{"compound": "NbSi", "space_group": "Pnma", "method": "r²SCAN", "magnetization M [μB/atom]": 0.0}
{"compound": "Na4MgCl6", "space_group": "R-3c", "method": "r²SCAN", "magnetization M [μB/atom]": 0.0}
{"compound": "aluminum nitride (AlN)", "space_group": "Cmc2_1", "method": "r²SCAN", "magnetization M [μB/atom]": 0.0}
{"compound": "W35C37", "space_group": "Amm2", "method": "r²SCAN", "magnetization M [μB/atom]": 0.0}
{"compound": "TlAl3V4O16", "space_group": "R-3", "method": "r2SCAN+rVV10", "magnetization M [μB/atom]": 0.0}
{"compound": "Y6N5", "space_group": "C2/m", "method": "r2SCAN+rVV10", "magnetization M [μB/atom]": 0.0}
{"compound": "AgBS2", "space_group": "I-42d", "method": "r2SCAN+rVV10", "magnetization M [μB/atom]": 0.0}
{"compound": "NiPtSn2", "space_group": "P-3m1", "method": "r²SCAN", "magnetization M [μB/atom]": 0.0}